First-principles data

With r2SCAN meta-GGA, we obtain for triclinic niobium monofluoride (P-1) a net magnetic moment of 0.00 μB/atom.
Calculations on triclinic palladium sulfide Pd13S2 (P-1) with r2SCAN meta-GGA yield a net magnetic moment of 0.00 μB/atom.
With r2SCAN meta-GGA, we obtain for Y3B2 (P21/m) (remark: the magnetic order is undecided) a net magnetic moment of 0.22 μB/atom.
With r²SCAN+rVV10, we obtain for monoclinic vanadium copper phosphide VCu3P2 (P2_1/m) a net magnetic moment of 0.35 μB/atom.
Calculations on Rb5ZnGeBr3 (Pmma) with r2SCAN meta-GGA yield a net magnetic moment of 0.00 μB/atom.
Calculations on triclinic CoYB2O6 (P-1) with r²SCAN+U yield a net magnetic moment of 0.00 μB/atom.
With r²SCAN+rVV10, we obtain for trigonal copper platinum selenide CuPtSe2 (P3m1) a net magnetic moment of 0.00 μB/atom.
Calculations on rhombohedral FeMnLaSrO6 (R3) with r²SCAN+U yield a net magnetic moment of 0.80 μB/atom.
With r2SCAN meta-GGA, we obtain for monoclinic copper titanium sulfide Cu4Ti3S6 (P2_1/m) (remark: the magnetic order is undecided) a net magnetic moment of 0.10 μB/atom.
With r²SCAN+rVV10, we obtain for triclinic molybdenum gold phosphide MoAu5P4 (P-1) a net magnetic moment of 0.00 μB/atom.
With r²SCAN+rVV10, we obtain for monoclinic GaAuSiO5 (P2_1/c) a net magnetic moment of 0.00 μB/atom.
With r²SCAN+rVV10, we obtain for orthorhombic cyanogen chloride (Pmmn) a net magnetic moment of 0.00 μB/atom.